With ωB97M-V/C-PCM//B3LYP-D4, we obtain for the aqueous cleavage of the Si-O bond of Si(OSiH3)2(CH3)-OSiH3 (a cluster model of a low-k organosilicate) by HF with acetic acid (1 M pre-complexed etchant, +3 explicit H2O, associative route) (remark: this method missed its lab check) a Gibbs energy change ΔG for forming the prereaction complex from the separated reactants at 25 °C of 37.0 kJ/mol, a free energy of activation from the separated reactants to the first transition state at 25 °C (Si–F bond formation with 2 hydrogen transfers) of 82.1 kJ/mol, a free energy of intermediate 1 (adduct) at 25 °C with respect to the separated reactants of 74.8 kJ/mol, a TS2 free energy referenced to the free reactants (H-transfer step, T = 25 °C) of 79.2 kJ/mol, a ΔG of the second intermediate vs. separated reactants (adduct, 25 °C) of 57.7 kJ/mol and a product-complex free energy at 25 °C, referenced to the free reactants of 31.6 kJ/mol. Calculations on the breaking of the Si-C bond in a cluster model of SiC or SiCO, Si(OH)3-CH2SiH3, by H2O in the aqueous phase (extra explicit H2O: 2, medium: pure water, mechanism: direct with no adduct) with ωB97M-V/C-PCM//B3LYP-D4 (remark: this method missed its lab check) yield a Gibbs energy change ΔG for forming the prereaction complex from the separated reactants at 25 °C of 9.9 kJ/mol, a Gibbs energy of the transition state relative to the separated reactants (Si-O forms, Si-C breaks and H transfer, 25 °C) of 197.4 kJ/mol and a product-complex free energy at 25 °C, referenced to the free reactants of -70.5 kJ/mol. With r2SCAN-D4/SMD//B3LYP-D4, we obtain for SiF3–CH3 + HF2⁻(aq) (Si–C cleavage, low-k SiCOH cluster model) (3 additional explicit water molecules, 1 M etchant, associative mechanism) (remark: this method missed its lab check) a Gibbs energy change ΔG for forming the prereaction complex from the separated reactants at 25 °C of 24.8 kJ/mol, a ΔG of TS1 for Si-F bond formation at 25 °C with respect to the separate reactants of 31.0 kJ/mol, a free energy of intermediate 1 (adduct) at 25 °C with respect to the separated reactants of 4.9 kJ/mol, a ΔG(TS2, Si–F formation + H transfer) vs. separated reactants at 25 °C of 26.5 kJ/mol, a ΔG of the second intermediate vs. separated reactants (adduct, 25 °C) of 25.2 kJ/mol and a Gibbs energy of the third transition state relative to the separated reactants (Si-C breaks and 2 H transfers, 25 °C) of 92.6 kJ/mol. Calculations on rupture of the silicon–carbon bond of the low-k organosilicate model compound Si(CH3)3-CH3 by the F⁻ anion in an aqueous medium (direct mechanism with no adduct intermediate, 3 additional explicit waters, etchant concentration 1 mol/L) with PBE0-D3(BJ)/SMD//B3LYP-D4 (remark: this method missed its lab check) yield a Gibbs energy change ΔG for forming the prereaction complex from the separated reactants at 25 °C of 28.8 kJ/mol, a Gibbs energy of the transition state relative to the separated reactants (Si-F forms, Si-C breaks and 2 H transfers, 25 °C) of 202.5 kJ/mol and a product-complex free energy at 25 °C, referenced to the free reactants of 2.2 kJ/mol. With r2SCAN-D4/SMD//B3LYP-D4, we obtain for the aqueous cleavage of the Si-N bond of Si(OPO(OH)2)(OH)2-NHSiH3 (a cluster model of nitride in phosphoric acid) by HF with H3O⁺ (3 further explicit waters, etchant at 1 mol/L, its parts already together, associative path) (remark: this method missed its lab check) a Gibbs energy change ΔG for forming the prereaction complex from the separated reactants at 25 °C of -5.9 kJ/mol, a G(TS1) − G(separated reactants) for Si–F bond formation with H transfer at 25 °C of 0.0 kJ/mol, a G_rel of the intermediate (adduct, 25 °C, separated reactants as reference) of -46.7 kJ/mol, a Gibbs free energy of TS2 (Si–N bond cleavage) relative to the separated reactants at 25 °C of -31.7 kJ/mol and a product-complex free energy at 25 °C, referenced to the free reactants of -92.8 kJ/mol. With LC-ωPBE-D3(BJ)/SMD//B3LYP-D4, we obtain for the solution-phase oxidation by HO2⁻ of the Si–Si linkage in SiF3–Si(SiH3)3 (a cluster mimicking silicon, with water as solvent) (with 3 extra water molecules treated explicitly, 1 mol L⁻¹ etchant, oxidation via a multistep mechanism) (remark: this method missed its lab check) a Gibbs energy change ΔG for forming the prereaction complex from the separated reactants at 25 °C of 21.6 kJ/mol, a G_rel of the intermediate (adduct, 25 °C, separated reactants as reference) of -54.8 kJ/mol, a Gibbs energy of the second transition state relative to the separated reactants (2 Si-O bonds form, Si-Si breaks, O-O breaks and 2 H transfers, 25 °C) of -1.7 kJ/mol and a product-complex free energy at 25 °C, referenced to the free reactants of -568.4 kJ/mol. Calculations on the aqueous cleavage of the Si-B bond of SiH2(OH)-BH3⁻ (a cluster model of boron-doped silicon) by HF2⁻ (direct mechanism with no adduct intermediate, 3 additional explicit waters, etchant concentration 1 mol/L) with LC-ωPBE-D3(BJ)/SMD//B3LYP-D4 (remark: this method missed its lab check; continuum solvation is poor at so high a charge) yield a Gibbs energy change ΔG for forming the prereaction complex from the separated reactants at 25 °C of 28.7 kJ/mol, a Gibbs free energy of the first transition state (H transfer) relative to the separated reactants at 25 °C of 113.7 kJ/mol, a Gibbs energy of the uncleaved intermediate referenced to infinitely separated reactants at 25 °C of 56.1 kJ/mol, a Gibbs energy of the second transition state relative to the separated reactants (Si-F forms and Si-B breaks, 25 °C) of 62.5 kJ/mol and a product-complex free energy at 25 °C, referenced to the free reactants of -77.7 kJ/mol. Calculations on the H3PO4-facilitated rupture of the Si–N linkage Si(OH)2-NH by H2O in a cyclic Si(OH)2NH(SiH2NH)3 cluster model of silicon nitride under aqueous conditions (3 additional explicit water molecules, 1 M etchant, associative mechanism) with ωB97M-V/SMD//B3LYP-D4 (remark: this method missed its lab check) yield a Gibbs energy change ΔG for forming the prereaction complex from the separated reactants at 25 °C of 29.8 kJ/mol, a ΔG of TS1 for Si-O bond formation at 25 °C with respect to the separate reactants of 48.4 kJ/mol, a free energy of intermediate 1 (adduct) at 25 °C with respect to the separated reactants of 36.4 kJ/mol, a TS2 free energy referenced to the free reactants (H-transfer step, T = 25 °C) of 57.4 kJ/mol, a ΔG of the second intermediate vs. separated reactants (adduct, 25 °C) of 37.4 kJ/mol and a G_rel of the 3rd TS (Si-N bond-breaking step, T = 25 °C, zero at isolated reactants) of 44.5 kJ/mol.